Computed values

When intermetallic Mg2CoAl3 in P6_3/mmc is calculated with r²SCAN, the ΔHf is -0.16 eV atom⁻¹. When NaBrF2 in P6_3/mmc is calculated with DFT-LDA, the wavenumber of the lowest-lying optical phonon at the Brillouin zone centre (negative if imaginary) is -49.02 cm⁻¹. We ran r²SCAN on intermetallic MoPd4 in I4/m and found that its a-axis length is 6.206 Å, its c-axis lattice parameter is 3.845 Å, its calculated density is 11.70 g/cm3, its ⟨dNN⟩ is 2.717 Å, its distance from palladium to the closest atom in its first coordination shell is 2.715 Å and its first-shell Pd bond distance (max.) is 2.848 Å. We ran vdW-DF2 on intermetallic Nb2TaMo in Pmmm and found that its DOS within ~0.2 eV of EF is 1.278 states/eV per atom and its average Fermi velocity is 4.921 10⁵ m/s. When HgZnSeTe in P3m1 is calculated with Stillinger-Weber (force field), the elastic stiffness c44 is 17.20 GPa, the ν_VRH is 0.346, the vL (polycrystal) is 3.309 km/s, the transverse wave speed cT in a polycrystalline solid is 1.607 km/s and the elastic Debye temperature θD is 177.5 K. When NiCo3GeSi3 in R3 is calculated with N12, the cell volume per atom is 11.1 Å³ per atom. When Ge3SeTe2 in Immm is calculated with MVS (remark: doubtful: the gap is so narrow that the bands may be crossed or inverted), the theoretical minimum direct band gap is 0.136 eV. We ran r²SCAN on Sr2Sn4TeS5 in C2 and found that its mean bond length at the Te site for 6-fold coordination is 3.200 Å and its mean bond length at the S site for 6-fold coordination is 3.042 Å.